Simulation summary

- Mn at the Σ7 (111) twist grain boundary in fcc Cu, substituting for Cu, 0.86 solute atoms per nm²: r2SCAN meta-GGA (remark: the solute changed the boundary's structure) shortest Mn–Cu interatomic distance 2.47 Å, net Bader charge of the Mn solute atom 0.70 e, normal expansion relative to the clean grain boundary 0.01 Å, m_Mn, magnetic moment of the Mn solute 3.90 μ_B